Calculated properties

r2SCAN gives substitutional Zr solute on the Ti site at the (0001) deformation fault (I2) in titanium (space group P63/mmc) a shortest interatomic distance from Zr at the site adjacent to the fault plane (closest site) of 2.94 angstrom, a shortest bond length of Zr in the bulk-like region away from the fault of 2.938 angstrom and a relaxation volume Ω_rel in the bulk-like region distant from the fault of 6.1 Å^3.
PBEsol gives Zr on W's site at the 1/2⟨111⟩ edge dislocation in W (space group Im-3m) (Burgers vector 1/2⟨111⟩, line along ⟨112⟩, glide plane (110), one defect per 7.7 Å of line) a dNN(Zr) at the dislocation core of 2.78 angstrom, a Löwdin charge on Zr at the dislocation core of 0.03 e, a distance of the lowest-energy site from the dislocation core centre of 1.7 angstrom and a Voronoi excess volume of its most favourable core site before segregation of 16.7 %.